Calculated properties

## α-Al$_2$O$_3$, Si–vacancy complex (SiAl–VAl), charge 0, spin 1, about C1 symmetry, nucleus: Al with 6 O at 1.80 to 2.07 Å, 1.94 Å from the atom with the most spin, mean of 2 alike
r2SCAN on HSE06 geometries results
quadrupole coupling eQVzz/h of ²⁷Al: 1.98 MHz
net spin on the atom (in its Voronoi cell): -0.006 electrons

## wurtzite AlN [P63mc], vacancy of Al, charge -2, spin 1/2, about Cs symmetry, nucleus: Al with 4 N at 1.87 to 1.90 Å, 1.87 Å from the atom with the most spin, mean of 2 alike
r2SCAN on HSE06 geometries results
quadrupole coupling eQVzz/h of ²⁷Al: 3.69 MHz
net spin on the atom (in its Voronoi cell): -0.002 electrons